Calculated properties

Task: estimate the ωB97M-V//ωB97X-D3(BJ) result for gaseous InBr3(NCMe) (name: (acetonitrile)tribromoindium) (remark: not checked against measurements).
Answer: vertical ionization energy 9.92 eV, adiabatic ionization energy 9.14 eV, vertical electron affinity 0.08 eV, adiabatic electron affinity (the anion is in loosely held pieces) 2.05 eV and anion vertical detachment energy (the anion is in loosely held pieces) 3.84 eV

Task: estimate the B2GP-PLYP-D3(BJ)//ωB97X-D3(BJ) result for gaseous GeEt2 (name: diethylgermanium) (remark: not checked against measurements).
Answer: vertical ionization energy 7.97 eV, adiabatic ionization energy 7.53 eV, vertical electron affinity 0.48 eV, adiabatic electron affinity 0.59 eV and anion vertical detachment energy 0.63 eV

Q: What does B2GP-PLYP-D3(BJ)//ωB97X-D3(BJ) give for gaseous ZrCl(OMe)2 (name: chlorodimethoxozirconium) (remark: not checked against measurements)?
A: The vertical ionization energy is 6.63 eV, the adiabatic ionization energy is 6.42 eV, the vertical electron affinity is 0.51 eV, the adiabatic electron affinity is 0.57 eV and the anion vertical detachment energy is 0.59 eV.

Q: What does CCSD(T)//ωB97X-D3(BJ) give for gaseous InCl2(NH3) (name: amminedichloroindium) (remark: not checked against measurements)?
A: The vertical ionization energy is 8.11 eV, the adiabatic ionization energy is 6.98 eV, the vertical electron affinity is 1.95 eV, the adiabatic electron affinity is 2.74 eV and the anion vertical detachment energy is 3.58 eV.

Q: What does r2SCAN-D4//ωB97X-D3(BJ) give for gaseous NbO(OMe)2 (name: dimethoxooxoniobium) (remark: not checked against measurements)?
A: The vertical ionization energy is 7.31 eV, the adiabatic ionization energy is 7.00 eV, the vertical electron affinity is 0.53 eV, the adiabatic electron affinity is 0.68 eV and the anion vertical detachment energy is 0.72 eV.

Q: What does B2GP-PLYP-D3(BJ)//ωB97X-D3(BJ) give for gaseous SbClBr2 (name: dibromochloroantimony) (remark: not checked against measurements)?
A: The vertical ionization energy is 10.06 eV, the adiabatic ionization energy is 9.91 eV, the adiabatic electron affinity is 1.98 eV and the anion vertical detachment energy is 3.59 eV.

Q: What does B2GP-PLYP-D3(BJ)//ωB97X-D3(BJ) give for gaseous BOBr (name: bromooxoboron) (remark: not checked against measurements)?
A: The vertical ionization energy is 12.32 eV, the adiabatic ionization energy is 12.16 eV, the adiabatic electron affinity is 0.38 eV and the anion vertical detachment energy is 2.13 eV.

Task: estimate the PBE0-D3(BJ)//ωB97X-D3(BJ) result for gaseous RuHCl2 (name: dichlorohydridoruthenium) (remark: not checked against measurements).
Answer: vertical ionization energy 9.88 eV, adiabatic ionization energy 9.65 eV, vertical electron affinity 2.28 eV, adiabatic electron affinity 2.43 eV and anion vertical detachment energy 2.60 eV

Q: What does PBE0-D3(BJ)//ωB97X-D3(BJ) give for gaseous Te(OH)(OEt) (name: ethoxo(hydroxo)tellurium) (remark: not checked against measurements)?
A: The vertical ionization energy is 8.26 eV, the adiabatic ionization energy is 7.93 eV, the adiabatic electron affinity is 1.15 eV and the anion vertical detachment energy is 2.59 eV.

Q: What does B2GP-PLYP-D3(BJ)//ωB97X-D3(BJ) give for gaseous GeH3(OSiMe3) (name: (trimethylsiloxy)germane) (remark: not checked against measurements)?
A: The vertical ionization energy is 9.99 eV and the adiabatic ionization energy is 9.02 eV.

Task: estimate the r2SCAN-D4//ωB97X-D3(BJ) result for gaseous MoPhF5 (name: pentafluoro(phenyl)molybdenum) (remark: not checked against measurements).
Answer: vertical ionization energy 9.67 eV, adiabatic ionization energy (the cation is rearranged) 8.41 eV, vertical electron affinity 2.74 eV, adiabatic electron affinity 3.35 eV and anion vertical detachment energy 3.71 eV

Task: estimate the ωB97M-V//ωB97X-D3(BJ) result for gaseous InMe(OMe)2 (name: dimethoxo(methyl)indium) (remark: not checked against measurements).
Answer: vertical ionization energy 9.39 eV, adiabatic ionization energy 8.48 eV, adiabatic electron affinity 0.95 eV and anion vertical detachment energy 1.91 eV

Q: What does ωB97M-V//ωB97X-D3(BJ) give for gaseous PtI2 (name: platinum diiodide) (remark: not checked against measurements; includes a large, rough spin-orbit shift)?
A: The vertical ionization energy is 9.11 eV.

Task: estimate the PBE0-D3(BJ)//ωB97X-D3(BJ) result for gaseous Ga(MeCp)Me (name: methyl(methylcyclopentadienyl)gallium) (remark: not checked against measurements).
Answer: vertical ionization energy 6.68 eV, adiabatic ionization energy 5.23 eV, vertical electron affinity 0.66 eV, adiabatic electron affinity (the anion is rearranged) 1.52 eV and anion vertical detachment energy (the anion is rearranged) 2.19 eV

Task: estimate the PBE0-D3(BJ)//ωB97X-D3(BJ) result for gaseous SnH2Et2 (name: diethyldihydridotin) (remark: not checked against measurements).
Answer: vertical ionization energy 9.17 eV and adiabatic ionization energy 8.37 eV

Q: What does r2SCAN-D4//ωB97X-D3(BJ) give for gaseous IrFCl (name: chlorofluoroiridium) (remark: not checked against measurements)?
A: The vertical ionization energy is 10.01 eV, the adiabatic ionization energy is 9.97 eV, the vertical electron affinity is 2.59 eV, the adiabatic electron affinity is 2.68 eV and the anion vertical detachment energy is 2.80 eV.

Task: estimate the CCSD(T)//ωB97X-D3(BJ) result for gaseous Bi(OH) (name: hydroxobismuth) (remark: not checked against measurements).
Answer: vertical ionization energy 7.80 eV, adiabatic ionization energy 7.79 eV, vertical electron affinity 0.98 eV, adiabatic electron affinity 1.13 eV and anion vertical detachment energy 1.13 eV

Q: What does r2SCAN-D4//ωB97X-D3(BJ) give for gaseous AlMe(OSiH3) (name: methyl(siloxo)aluminium) (remark: not checked against measurements)?
A: The vertical ionization energy is 7.56 eV, the adiabatic ionization energy is 6.70 eV, the vertical electron affinity is 0.80 eV, the adiabatic electron affinity is 1.09 eV and the anion vertical detachment energy is 1.46 eV.

Q: What does r2SCAN-D4//ωB97X-D3(BJ) give for gaseous MoF5 (name: molybdenum pentafluoride) (remark: not checked against measurements)?
A: The vertical ionization energy is 9.87 eV, the adiabatic ionization energy is 9.68 eV, the vertical electron affinity is 2.16 eV, the adiabatic electron affinity is 2.88 eV and the anion vertical detachment energy is 3.32 eV.

Task: estimate the B2GP-PLYP-D3(BJ)//ωB97X-D3(BJ) result for gaseous Pd(hfac) (name: (hexafluoroacetylacetonato)palladium) (remark: not checked against measurements).
Answer: vertical ionization energy 9.47 eV, adiabatic ionization energy 8.83 eV, vertical electron affinity 1.72 eV, adiabatic electron affinity 1.93 eV and anion vertical detachment energy 2.77 eV

Q: What does B2GP-PLYP-D3(BJ)//ωB97X-D3(BJ) give for gaseous MoHCl4 (name: tetrachlorohydridomolybdenum) (remark: not checked against measurements)?
A: The vertical ionization energy is 8.51 eV, the adiabatic ionization energy (the cation is rearranged) is 8.22 eV, the vertical electron affinity is 2.72 eV, the adiabatic electron affinity is 3.39 eV and the anion vertical detachment energy is 3.74 eV.

Task: estimate the B2GP-PLYP-D3(BJ)//ωB97X-D3(BJ) result for gaseous Si2H6 (name: disilane).
Answer: vertical ionization energy 10.55 eV and adiabatic ionization energy 9.45 eV

Task: estimate the B2GP-PLYP-D3(BJ)//ωB97X-D3(BJ) result for gaseous Ga(NCO) (name: (isocyanato)gallium) (remark: not checked against measurements).
Answer: vertical ionization energy 10.34 eV, adiabatic ionization energy 9.78 eV, vertical electron affinity 0.18 eV, adiabatic electron affinity 0.30 eV and anion vertical detachment energy 0.42 eV

Task: estimate the r2SCAN-D4//ωB97X-D3(BJ) result for gaseous SiPh(OMe) (name: methoxo(phenyl)silicon) (remark: not checked against measurements).
Answer: vertical ionization energy 7.86 eV, adiabatic ionization energy 7.40 eV, vertical electron affinity 0.63 eV, adiabatic electron affinity 0.82 eV and anion vertical detachment energy 0.90 eV